Simulation summary

Q: What does r2SCAN+D3(BJ) give for CaZn2SeO6 [R3]?
A: The ΔH_f is -1.61 eV per atom.

Task: estimate the DFT (LDA) result for B₅P₃NSb [R3m] (remark: doubtful: it includes the strain energy of another functional's geometry).
Answer: ΔH_f -0.05 eV per atom

Task: estimate the PET-MAD-S 1.6 (machine-learned potential) result for Mg₂Cd₂Se₃S [P1].
Answer: ΔH_f -1.09 eV per atom

Task: estimate the DFT (LDA) result for BaSeWO₆ [P3] (remark: doubtful: it includes the strain energy of another functional's geometry).
Answer: ΔH_f -2.29 eV per atom